First-principles data

formula & space group & case & functional & remark & result \\
\hline
monoclinic ZrO$_{2}$ & #14 & interstitial N ($\mathrm{N_{i}}$), total spin moment of 1 μB in the 0 charge state and 0 μB in the -1 charge state, with a metastable structure in the 0 charge state & HISS & one charge is never the lowest (negative U); the host also self-traps holes; such barriers missed their lab check, and real ones can be far lower & ΔE$_{b}$ for hole capture, q = -1 (classical, from potential energy curves along the configuration coordinate) 0.42 eV; hole capture barrier from Marcus theory (initial charge state -1) 0.31 eV \\
anatase TiO$_{2}$ & - & vanadium on the Ti site, total magnetization (μB): 1 for q = +2, 0 for q = +1 & r2SCAN & the same atoms are lower as another defect; one charge would lose its carrier to a band; such barriers missed their lab check, and real ones can be far lower & classical barrier for electron capture at charge state +2 (configuration-coordinate diagram) 0.40 eV \\
ordered Hf$_{0.5}$Zr$_{0.5}$O$_{2}$ & #7 & La on the Hf site (LaHf), total magnetization (μB): 3 for q = +2, 2 for q = +1 & HISS & the same atoms are lower as another defect; the spin is unsure; the host also self-traps holes; such barriers missed their lab check, and real ones can be far lower & ΔE$_{b}$ for hole capture, q = +1 (classical, from potential energy curves along the configuration coordinate) 0.03 eV; hole capture barrier from Marcus theory (initial charge state +1) 0.03 eV \\
diamond cubic Si & - & Pt substitutional next to interstitial Li ($\mathrm{Pt_{Si}}$–$\mathrm{Li_{i}}$), total magnetization (μB): 0 for q = +1, 1 for q = 0 & r2SCAN & the spin is unsure; from an extrapolated curve; such barriers missed their lab check, and real ones can be far lower & classical barrier for electron capture at charge state +1 (configuration-coordinate diagram) 0.54 eV; ΔE$_{b}$ for hole capture, q = 0 (classical, from potential energy curves along the configuration coordinate) 0.19 eV \\